DFT results

Crystal & Space group & System & Method & Remark & Result \\
\hline
Fe$_{2}$KS$_{6}$ & Fd-3m, cubic & - & MACE-MPA-0 (machine-learned potential) & not the ground state & volume 20.1 Å3/atom \\
rutile tin dioxide & - & +3% strain applied along the [001] axis & LDA & - & lowest zone-centre optic mode frequency (negative when imaginary) 66.43 cm⁻¹ \\